## FeScC2 [P4/nmm]
DFT (PBEsol) results
magnetic moment per atom: 0.2 Bohr magnetons per atom

## Y2Ni3InGe4 [P-4m2]
HSE06 hybrid DFT results
density of states N(E) averaged over approximately EF ± 0.4 eV: 0.292 states/eV per atom

## Pb2HgF6 [Immm], (001) surface, 12.2 Å film
HISS+SOC results
calculated minimum direct band gap: 5.087 eV

## AlNb2C MAX phase, Pt substitutional on Al, sublattice concentration 1/8
BEEF-vdW results
density of states N(E) averaged over approximately EF ± 0.4 eV: 0.431 states/eV per atom

## ZrSeTe [P63mc], sheet, 3 layers
r2SCAN+D3(BJ) results
remark: doubtful: the gap is so narrow that the bands may be crossed or inverted
calculated minimum direct band gap: 0.645 eV

## AuIn3Ag12 [Fmm2]
HSE06 hybrid DFT results
calculated band gap: 0.0 eV

## CoGe [Pnma]
r2SCAN+rVV10 results
remark: doubtful: a missing or small moment may come from starting with too little spin, or none
density of states N(E) averaged over approximately EF ± 0.2 eV: 0.721 states/eV per atom

## Sn4AuNi [P21/c]
SevenNet-l3i5 (machine-learned potential) results
average volume per atom: 23 Å³ per atom